Crystal; Symmetry; Case; Method; Remark; Harmonic mean of the directional hole effective masses [m0]
AlB2N2P; I-4m2; +2.4% (001) biaxial strain, out-of-plane dimension fixed; r²SCAN; -; 0.401
antifluorite Rb2S; Fm-3m; at 6 GPa; LDA; doubtful; 1.708